First-principles data

With LDA, we obtain for the (11-20) surface plane of Ga2PSb (P3m1, no. 156) (slab thickness = 8.1 Å) (remark: doubtful: it includes the strain energy of another functional's geometry) a surface energy of 0.54 J m-2.
Calculations on the (100) surface plane of Y3GeTe2 (Immm, no. 71) (slab thickness = 6.3 Å) with SOGGA (remark: doubtful: it includes the strain energy of another functional's geometry) yield a surface energy of 1.21 J m-2.
With r²SCAN+rVV10, we obtain for the (001) surface of WCr (P4/nmm) (12.0 Å film) (remark: doubtful: it includes the strain energy of another functional's geometry) a surface energy of 4.47 J m-2.
With GGA-PBEsol, we obtain for the (101) surface plane of TaRu5Si4 (P4/mmm, no. 123) (slab thickness = 11.4 Å) a surface energy of 3.04 J m-2.
With GGA-PBEsol, we obtain for the (100) surface plane of Y2IrNi (P2_1/m, no. 11) (slab thickness = 15.6 Å) a surface energy of 1.05 J m-2.
With GGA-PBEsol, we obtain for the (100) surface plane of SrPd2InSn (P4/nmm, no. 129) (slab thickness = 4.7 Å) a surface energy of 0.88 J m-2.
Calculations on the (100) surface of InPS2Se2 (C2) (11.8 Å film) with LDA (remark: doubtful: it includes the strain energy of another functional's geometry) yield a surface energy of 0.39 J m-2.
With LDA, we obtain for the (11-20) surface of ZnTiF6 (R-3) (13.3 Å film) (remark: doubtful: it includes the strain energy of another functional's geometry) a surface energy of 0.84 J m-2.
Calculations on the (100) surface of MgCdSSe (Pmn21) (8.3 Å film) with LDA (remark: doubtful: it includes the strain energy of another functional's geometry) yield a surface energy of 0.50 J m-2.
With GGA-PBEsol, we obtain for the (110) surface of Y3Cu2 (Cmmm) (8.5 Å film) a surface energy of 1.28 J m-2.
With LDA, we obtain for the (100) surface of KBiO2 (C2/c) (6.4 Å film) a surface energy of 0.70 J m-2.
Calculations on the (001) surface plane of CaGeO3 (C2/c, no. 15) (slab thickness = 10.7 Å) with r²SCAN yield a surface energy of 0.85 J m-2.